Calculated properties

Formula	Case	Functional	Remark	Transition level above valence band of amorphous ZrO2 (+1/-1) [eV]	Transition level below conduction band of amorphous ZrO2 (+1/-1) [eV]	Transition level above valence band of amorphous Al2O3 (+1/-1) [eV]	Transition level below conduction band of amorphous Al2O3 (+1/-1) [eV]
hydrogen interstitial close to the amorphous ZrO2/amorphous Al2O3 interface	z = 0.3 Å into a-Al2O3 (z = 0 at interface 2), nearest bonded atoms 1 O at q = +1 and 2 Zr at q = -1	HSE06	one site in one model; its depth differs with its charge; this method missed its lab check	3.61	1.45	3.22	2.21